1. H at an interstitial site in low-density amorphous InGaZnO4, ρ = 4.75 g cm⁻³: DFT-r2SCAN (remark: a learned potential made the glass; not checked against measurements; the RPA puts such levels lower in energy) site-to-site standard deviation of the charge transition level ε(+1/-1) with the -1 state restricted to the hydride 0.18 eV